DFT results

Hf₂H₄SeS₃ (Cm, no. 8) was studied in HSE06+D3(BJ) (remark: doubtful), where its electron effective mass equals 0.56 m0. Cu₂N₂C₂SO (Pm, no. 6) was studied in rVV10, where its electron effective mass equals 0.92 m0. Within PBEsol, ScAlTa₂O₈ (scandium aluminum tantalum oxide) (Imm2, no. 44) is found to have an electron effective mass of 0.87 m0. B₂NP (Pmn2₁, no. 31) was studied in r2SCAN, where its electron effective mass equals 0.61 m0. Within PBEsol, CsKLa2O4 (P-6m2) is found to have an electron effective mass of 0.64 m0. Within r2SCAN, CsInI₂ (cesium indium iodide) (R3̄m, no. 166) is found to have an electron effective mass of 0.47 m0. Within HISS, NaBaAgSnSe4 (I-4) is found to have an electron effective mass of 0.24 m0. Within vdW-DF-cx, CsKH₂I₄ (I422, no. 97) is found to have an electron effective mass of 0.80 m0. Sb₄SSe₃Te₂ (R3m, no. 160) was studied in LDA, where its electron effective mass equals 0.20 m0. Within mTASK, Rb₂LiTeH (P4/mmm, no. 123) is found to have an electron effective mass of 0.56 m0. Within HSE06, Ga₂AlBN₄ (P3m1, no. 156) is found to have an electron effective mass of 0.32 m0. Mg₃BeN₂O (P4/mmm, no. 123) was studied in LDA, where its electron effective mass equals 0.26 m0. SrGe₂BrCl₅ (Cm, no. 8) was studied in SCAN+rVV10 (remark: doubtful), where its electron effective mass equals 0.80 m0. Within r²SCAN+rVV10, ScAgSe₂ (scandium silver selenide) (C2/m, no. 12) is found to have an electron effective mass of 0.83 m0. Ba₃HgN₂O (P4/mmm, no. 123) was studied in HSE06, where its electron effective mass equals 0.45 m0. Within r²SCAN+D3(BJ)-ATM, Cs5AuI4 (I4/mmm) is found to have an electron effective mass of 0.59 m0.